{"formula": "three-Ga-backed N dangling-bond trap near SiO₂ on polar-face GaN", "case": "0.8 Å into the GaN from interface 2, the N face, (000-1), of GaN against SiO2, total charge 0, reaction: N• + H2 → N-H + H", "xc": "r²SCAN", "remark": "one path at one site in one model; a higher saddle may be missing; not checked against measurements", "transition-state energy, ETS, with the bare neutral dangling bond and H₂ in the gas phase as the energy zero [eV]": 0.60}
{"formula": "N(Al)2(Ga) dangling-bond defect near the interfaces of Si₃N₄ with the polar faces of Al₀.₂₅Ga₀.₇₅N", "case": "0.8 Å into the Al0.25Ga0.75N from interface 2, the N face, (000-1), of Al0.25Ga0.75N against Si3N4, total charge 0, reaction: N• + H2 → N-H + H", "xc": "r²SCAN", "remark": "one path at one site in one model; the released atom ends up bonded, not free; the H2 is bound to the site; not checked against measurements", "transition-state energy, ETS, with the bare neutral dangling bond and H₂ in the gas phase as the energy zero [eV]": 0.35, "reaction energy for infinitely separated reactants and products [eV]": -0.07}